When Yb-doped polar orthorhombic HfO2 (Pca2₁) with Yb on 6.25% of cation sites and charge-compensating vacancies on 1.56% of O sites (stress-free, one quasi-random Hf30Yb2O63 cell, uniform polarization reversal with oxygen crossing the cation planes, through Pbcm) is calculated with DFT-LDA (remark: the same calculation in r2SCAN+rVV10 missed its lab check; real films switch at far lower fields), the intrinsic coercive field from the maximum slope of the switching path, forward is 19.7 MV/cm and the intrinsic Ec from the steepest slope of the path (backward) is 18.9 MV/cm.
We ran ωB97M-V/C-PCM//B3LYP-D4 on the aqueous cleavage of the Si-O bond of Si(OH)3-OSiH3 (a cluster model of SiO2) by F⁻ (1 further explicit water, etchant at 1 mol/L, associative path) (remark: this method missed its lab check; with so few waters the separated reactants lie too high, so the etchant seems too reactive) and found that its ΔG‡ at 25 °C (maximum rise in G from the reactants or any prior minimum) is 38.4 kJ mol⁻¹ and its log10 of the per-bond transition state theory rate in s⁻¹ at 25 °C in 1 M etchant is 6.1.
When the reaction Hhfac → C5HF6O2* + H* (by C-H scission; Hhfac = hexafluoroacetylacetone (enol)) on Ru(0001) (clean surface) (1.01 nm² cell) is calculated with r2SCAN+rVV10 (remark: not checked against measurements), the reaction energy to the adsorbed products, relative to the separated reactants is -2.72 eV.
We ran rev-vdW-DF2 on r2SCAN+rVV10 geometries on the reaction Si-O + HF → Si-F + H-O of one molecule with one Si-O bond in a-SiO2 (at one 1.65 Å bond picked for a low product, with the attacked Si bonded to 4 O, and the leaving O to 2 Si at an angle of 157° to the bond) (remark: barely checked against measurements; a learned potential made the glass; probably about 0.2 eV too low, to judge by coupled cluster on molecules) and found that its E(TS) − E(free molecule) − E(empty glass) is 0.71 eV and its activation barrier ΔE‡ referenced to the molecule's most stable precursor state at the bond is 0.91 eV.
When the reaction N-SiH3* + NH3 → N-SiH2(NH2)* + H2 (co-reactant's ligand exchange; following N-H* + SiH3(NiPr2) → N-SiH3* + HNiPr2; the grafted Si is bonded to one NH of the surface) on β-Si3N4(0001) bearing 6.0 NH2 groups and 6.0 NH groups per nm² (1.50 nm² cell) is calculated with RPBE//r2SCAN+rVV10 (remark: r2SCAN+rVV10 missed its lab check on barriers), the Ea (relative to the adsorbed state) is 1.55 eV, the transition-state energy relative to the separated reactants is 1.57 eV and the Eb,rev referenced to the adsorbed products is 1.76 eV.
When SiHF* → SiH* + F* on the Si/Ti-terminated C54-TiSi2(131) surface (lattice parameters a < b < c) is calculated with RPBE//rev-vdW-DF2 (remark: the saddle is mainly another motion than the bond's breaking), the ETS − EIS, with the adsorbed reactant as initial state is 0.24 eV.
We ran r2SCAN-D4//PBE0-D3(BJ) on the gas-phase reaction RuCp(allyl)(CO) + H2 → Ru(allyl)H(CO) + CpH (remark: not checked against measurements; the saddle lies below the separated products; oxidative addition wasn't searched) and found that its HTS − ΣH(separated reactants) at 298 K, one step is 175.6 kJ mol⁻¹.
When the gas-phase ion-pair formation e⁻ + PhNMe2 → C7H8N⁺ (SMILES C[N]c1ccccc1) + CH3⁻ + e⁻ (parent molecule: N,N-dimethylaniline) is calculated with r2SCAN-D4//ωB97X-D3(BJ) (remark: not checked against measurements), the 0 K thermochemical threshold energy is 10.43 eV.
When α-PbO2-structured TiO2 with 1 Sc_Ti and 1 Ta_Ti substitutions in 8 formula units (lowest arrangement found, stress-free) is calculated with GGA-PBEsol (remark: the same calculation in r2SCAN+rVV10 missed its lab check; these methods wrongly put other TiO2 phases below rutile; the α-PbO2-type cell's phonons weren't tested), the energy with the rutile phase taken as zero is -27.1 meV per formula unit.
We ran LAK on r2SCAN geometries on an O atom (bonded to 3 In; to 3 In and 1 Zn without the defect; 2.61 Å from the defect) at an O vacancy (charge +2; the missing O was bonded to 2 In and 1 Ga; nearest metals In at 2.5 Å, Ga at 3.0 Å, In at 3.0 Å, Zn at 3.1 Å and In at 3.3 Å) in InGaZnO4 in a low-density amorphous state at 5.53 g/cm³ (remark: such values missed their lab check; a learned potential made the glass) and found that its oxygen-17 quadrupolar coupling C_Q is 6.06 MHz.
When Cl on the Al site at the coincidence interface between NiAl(110) and O-terminated α-quartz SiO2(0001) (one solute atom per 1.74 nm², matched at 15:8 surface cells, rotated by 30°, SiO2 strained by 2.9% and 0.8%) is calculated with GGA-PBEsol (remark: the same calculation in r2SCAN missed its lab check; an idealized interface, with no sites tried inside the SiO2; the partner has distorted; a lower, rearranged form isn't counted; the conductor would break within itself first; the fracture surfaces are metastable; the bare oxygen-rich face may have a lower form), the free-surface minus interface segregation energy per solute atom (Rice-Wang, negative = embrittling), with the solute on the NiAl fracture surface is -2.52 eV.
When an As atom occupying an O lattice site in ferroelectric orthorhombic HfO2 (on the 4a site with 3 Hf + 1 O neighbours at a mean 2.21 Å) is calculated with HSE (remark: a charge may not be stable; not checked against measurements), the ZPL position for hole capture by a center of charge -1 is 3.35 eV, the reorganisation energy λ for hole capture by a centre of charge -1 is 1.11 eV, the average phonon energy ⟨ħω⟩ for hole trapping at a defect of charge -1 is 49 meV, the classical barrier height Eb for nonradiative h⁺ capture at q = -1 is 1.14 eV, the peak photon energy emitted if hole capture by the -1 charge state is radiative is 2.24 eV and the emission bandwidth at 300 K for hole capture by a center of charge -1 is 0.64 eV.
We ran HSE06 ΔSCF on r2SCAN+rVV10 geometries on an O atom (bonded to N) of gaseous tricarbonyl(nitrosyl)cobalt (Co(CO)3(NO)) (isolated molecule) and found that its O 1s core-electron binding energy (CEBE) relative to vacuum after calibration to a single measured line is 539.96 eV and its oxygen 1s core-electron binding energy shift (ΔCEBE) from O bonded to 2 H in gaseous H2O is 0.06 eV.
When C6H6 on Si-terminated h-MoSi2(10-11) is calculated with rev-vdW-DF2 (remark: this method missed its lab check on binding energies), the adsorption free energy in the harmonic approximation at 200 °C and 10 Pa is 0.60 eV, the adsorption free energy in the harmonic approximation at 300 °C and 10 Pa is 0.81 eV and the adsorption free energy in the harmonic approximation at 400 °C and 10 Pa is 1.02 eV.
We ran scalar-relativistic PBE0 on an isolated neutral Ca–Rb atom pair (lowest electronic state found, head-on collision, by centre-of-mass energy) (remark: not checked against measurements) and found that its minimum internuclear distance at a collision energy of 1000 eV is 0.550 angstrom and its minimum internuclear distance at a collision energy of 3000 eV is 0.3788 angstrom.
When adsorbed Mo(CO)2(NO) on Mo(110) is calculated with RPBE//rev-vdW-DF2 (remark: the same calculation in rev-vdW-DF2 missed its lab check; some starts fell apart, so it may be short-lived), the formation energy relative to Mo(s), CH4(g), H2O(g), NH3(g) and H2(g) is 4.14 eV.